First-principles data

When P on O's site in α-quartz SiO2 (P3221) (charge +1, C1 symmetry) is calculated with DFT (r2SCAN) (remark: the ground state's spin is unsure), the mean distance from P to 2 Si neighbours (for the defect's P) is 2.216 Å and the net spin moment is 2 μB.